Within r²SCAN, an Al interstitial in ScAl intermetallic (#221) (remark: not checked against measurements) is found to have a migration volume of -1.4 Å³ and a Vineyard attempt frequency of 27 THz. Interstitial Si in ZrSi (Cmcm) was studied in r²SCAN (remark: not checked against measurements; a lower path may exist), where its migration volume (along b) equals 10.9 Å³, its Vineyard attempt frequency (along b) equals 29 THz and its magnitude of the saddle's imaginary frequency (along b) equals 3.1 THz. A W interstitial in tungsten silicide WSi$_2$ (#139) was studied in r²SCAN (remark: not checked against measurements; its lowest form is W on Si's site plus Si interstitial; a lower path may exist), where its migration volume (in the basal plane) equals 1.1 Å³, its Vineyard attempt frequency (in the basal plane) equals 31 THz and its magnitude of the saddle's imaginary frequency (in the basal plane) equals 2.5 THz.